Simulation summary

| Formula | Symmetry | Theory | Remark | Formation energy referenced to the C2/m phases of PdNb$_2$Se$_6$ and PdNb$_2$Te$_6$ [meV/atom] |
|---|---|---|---|---|
| Nb$_2$PdSe$_2$Te$_4$ | Cm | r2SCAN-L | doubtful: it includes the strain energy of another functional's geometry | 2.166 |